Si4ON4 [Pmc21], (110) surface by r²SCAN => surface energy γ 2.1 J m⁻²
NiPtS2Cl2 [P-3m1, no. 164], (01-14)-oriented surface by r2SCAN+rVV10 => surface energy γ 0.7 J m⁻²
MgGa2GeN4 [I-4], (100) surface by r²SCAN => surface energy γ 2.6 J m⁻²
Mg8GeSb [Pmmm, no. 47], (0 0 1)-oriented surface by r2SCAN+rVV10 => surface energy γ 0.7 J m⁻²
SrCl2F4 [Fddd, no. 70], (1 0 0)-oriented surface by r²SCAN => surface energy γ 0.3 J m⁻²
Pd6ThO8 [Fm-3m], (331) surface by r²SCAN (remark: may be polar) => surface energy γ 1.2 J m⁻²
Fr2Si4O9 [C2/m, no. 12], (0 0 1)-oriented surface by r²SCAN => surface energy γ 0.2 J m⁻²
TiSnO4 [Pnc2, no. 30], (1 1 1)-oriented surface by r²SCAN => surface energy γ 1.4 J m⁻²
TiOS [I4/m, no. 87], (1 1 0)-oriented surface by r2SCAN+rVV10 => surface energy γ 0.6 J m⁻²
ZnGa2SiAs4 [I-42m, no. 121], (1 1 0)-oriented surface by r²SCAN => surface energy γ 0.8 J m⁻²
Sr3Al2O6 [P21212, no. 18], (1 1 0)-oriented surface by r²SCAN => surface energy γ 1.1 J m⁻²
MnCoGe [Pnma], (101) surface by r²SCAN => surface energy γ 1.4 J m⁻²
BaZnO2 [Pbca, no. 61], (1 0 2)-oriented surface by r2SCAN+rVV10 => surface energy γ 0.8 J m⁻²
Ti4CAs3 [P63/mmc], (10-10) surface by r²SCAN => surface energy γ 1.1 J m⁻²
FeTlAlH6 [C2/m, no. 12], (1 3 0)-oriented surface, NSP calculation by r2SCAN+rVV10 (remark: may be polar) => surface energy γ 0.3 J m⁻²
Li2IrAs [F-43m, no. 216], (1 1 1)-oriented surface by r²SCAN => surface energy γ 0.5 J m⁻²
CaRhSn2 [Cmcm, no. 63], (0 1 0)-oriented surface by r²SCAN => surface energy γ 0.7 J m⁻²
YbBe8As2P4 [Immm], (001) surface by r²SCAN (remark: may be polar) => surface energy γ 1.6 J m⁻²
Gd3CuO6 [P-1], (1-10) surface by r2SCAN+U => surface energy γ 0.9 J m⁻²
K2NaAgAl4S8 [P21/c], (001) surface by r2SCAN+rVV10 (remark: perhaps lowered by a distortion) => surface energy γ 0.7 J m⁻²
Cs6Ta5ReOCl2F32 [P1, no. 1], (2 0 -1)-oriented surface by r2SCAN+rVV10 => surface energy γ 0.2 J m⁻²
Y2Sc2Te3Se2S2 [P-1], (010) surface by r²SCAN => surface energy γ 0.4 J m⁻²
Hf3Ge [P42/n, no. 86], (2 1 1)-oriented surface by r²SCAN => surface energy γ 2.1 J m⁻²
CsNb3Se3 [P21/m, no. 11], (1 0 -2)-oriented surface by r²SCAN => surface energy γ 0.2 J m⁻²
CsRbZrTe3 [P21/c], (110) surface by r²SCAN => surface energy γ 0.2 J m⁻²
Ni2Be6Si [I41/amd, no. 141], (1 0 7)-oriented surface, NSP calculation by r²SCAN => surface energy γ 2.1 J m⁻²
MnGeO4 [Pmn21, no. 31], (0 1 1)-oriented surface by r²SCAN (remark: may be polar) => surface energy γ 1.4 J m⁻²
thiospinel MnSc2S4, (2 1 0)-oriented surface by r²SCAN => surface energy γ 0.8 J m⁻²
Ca2Hg9Zn8 [R-3m, no. 166], (11-20)-oriented surface by r²SCAN (remark: perhaps lowered by a distortion) => surface energy γ 0.5 J m⁻²
In5AsP4 [I-4], (312) surface by r2SCAN+rVV10 => surface energy γ 0.8 J m⁻²
BeCN2 [Cc, no. 9], (1 0 0)-oriented surface by r2SCAN+rVV10 => surface energy γ 0.2 J m⁻²
LaIr2Si2 [I4/mmm], (103) surface by r²SCAN => surface energy γ 1.6 J m⁻²